Calculated properties

With r²SCAN, we obtain for the (10-10) Ti5CuAl3 surface (space group P63/mcm) a γ_surf of 1.83 J/m². With r²SCAN, we obtain for the (201) TaNb surface (space group P42/mmc) a γ_surf of 2.44 J/m². With r²SCAN, we obtain for the (107) surface of Ba3Bi2Zn2Sc2O5 (space group I4/mmm) a γ_surf of 0.71 J/m². Calculations on the (211) surface plane of rubidium perrhenate (RbReO4) (space group Pnma) with r2SCAN+rVV10 yield a γ_surf of 0.25 J/m². With r²SCAN, we obtain for the (102) LaIr2Ge2 surface (space group P4/nmm) a γ_surf of 1.44 J/m². Calculations on the (131) Rh3SbTe2 surface (space group Cmcm) with r2SCAN+rVV10 yield a γ_surf of 0.87 J/m². With r²SCAN, we obtain for the (0001) surface plane of strontium metatantalate (SrTa2O6) (space group P-31m) a γ_surf of 0.79 J/m². Calculations on the (113) surface of Al2SbP (space group P-4m2) with r2SCAN+rVV10 yield a γ_surf of 0.90 J/m². Calculations on the (20-1) surface of NbCu2Au15In2 (space group Pm) with r²SCAN yield a γ_surf of 0.91 J/m². Calculations on the (331) LiPdIn2 surface (space group Fm-3m) with r2SCAN+rVV10 yield a γ_surf of 0.99 J/m². Calculations on the (11-22) surface of Ta7N9 (space group P321) with r²SCAN yield a γ_surf of 2.10 J/m². With r²SCAN, we obtain for the (001) LiAl2TaW2N6 surface (space group Cmcm) a γ_surf of 2.66 J/m².